Mo1 N1 [P6<sub>3</sub>/mmc, hexagonal], +1.6% uniaxial strain parallel to [11-20] by GGA-PBE -> density of states within about 0.2 eV of the Fermi energy 0.389 states/eV per atom